fluorinated monoclinic ZrO₂(1̄11) surface at a F coverage of 18.0 nm⁻², reaction ZrI3* + F* + HI(g) → ZrI4* + HF(g) at a top Zr atom (originally bonded to 6 F; already out on the surface, 6.4 Å from its lattice site), in a rebuilt form of the surface, 1.33 nm² cell by ωB97M-V//r2SCAN+rVV10 (remark: not checked against measurements; a state may be metastable; includes a rearrangement of the surface; the surface has many rebuilt forms, and lower ones may exist; the surface is metastable, as it has a lower form) -> reaction energy of ligand uptake 0.48 eV